DFT results

Task: estimate the r2SCAN+rVV10 result for 1,2,4-triazole adsorbed on TiN(111), with a full layer of O in the places of the next N (coverage 1.08 per nm², intact) (remark: an idealized termination; a bond of the surface opens).
Answer: shortest N(adsorbate)-Ti(surface) bond length 2.11 Å, largest change in C–N bond distance upon adsorption -0.016 Å, largest change in C–H bond distance upon adsorption 0.007 Å and largest N-N bond length change, adsorbed minus free molecule 0.004 Å